DFT results

Formula & Case & Method & Remark & Result \\
\hline
amorphous SiO2 of ordinary density, built by bond switching & one triplet O2 molecule & PBE0-D3(BJ) on r2SCAN+rVV10 geometries & not checked against measurements; the glass is a bond-switching model; the search can miss sites where the gas takes an electron or reacts; in some cells a structure isn't fully relaxed & insertion energy at the most favorable site (from the gas phase, negative when bound, median across 5 cells) -0.21 eV \\
porous OSG low-k dielectric (SiCOH) with Si:CH3 = 3:2 (represented by Si₂₇C₁₈O₄₅H₅₄) & one NH3 molecule & r2SCAN+rVV10 & not checked against measurements; the glass is a bond-switching model & insertion energy at the most favorable site (from the gas phase, negative when bound, median across 5 cells) -0.38 eV; ZPE-corrected solution energy at the most stable site (relative to the free gas, negative if bound, median of 5 cells) -0.33 eV \\